Simulation summary

crystal & space group & case & method & surface energy [J m⁻²] \\
\hline
orthorhombic Rh5Si3 & Pbam, orthorhombic & (121) slab & DFT (r2SCAN) & 2.03 \\
orthorhombic Ca2HfO4 & Pbam, orthorhombic & (101) slab & DFT (r2SCAN) & 1.25 \\